Q: What does r2SCAN+D4 give for AcCl$_{3}$ (space group P6$_{3}$/m) (remark: doubtful)?
A: The directionally averaged hole effective mass (harmonic mean) is 1.781 m_e.

Task: estimate the LDA result for CuMn$_{2}$AsSe$_{4}$ (space group Cm) (ε$_{biax}$ = +2% in the (001) plane).
Answer: net spin moment 0.0 μB/atom

Task: estimate the PBE result for BaYAs (space group I4/mmm).
Answer: cell volume per atom 29 Å3/atom

Q: What does vdW-DF-C09 give for ordered Ba$_{0.5}$Sr$_{0.5}$FI (space group R$\bar{3}$m)?
A: The directionally averaged hole effective mass (harmonic mean) is 0.696 m_e.

Task: estimate the PBE result for TiNiSi$_{2}$ (space group P4/mmm).
Answer: cell volume per atom 13 Å3/atom

Q: What does HSE06@PBE give for ordered ZnS$_{0.5}$Te$_{0.5}$ (space group P3m1) (ε$_{biax}$ = -0.75% in the (11$\bar{2}$0) plane)?
A: The calculated band gap is 1.1 eV.
Measurements on unstrained ZnS0.5Te0.5 (alloy) find a band gap of 2.36 eV.

Q: What does r2SCAN give for Ba2SrHfTi2O9 (space group Cmmm) (-2% biaxial strain in the (001) plane)?
A: The cell volume per atom is 13 Å3/atom.

Q: What does PBEsol give for KLaHf$_{2}$O$_{6}$ (space group P4/mmm) (6 GPa)?
A: The volume change is -3.085 %.